DFT results

formula; space group; theory; surface energy [J/m²]
(10-1) Ti3TaOs5Ge surface; P21/m; DFT-r2SCAN; 2.72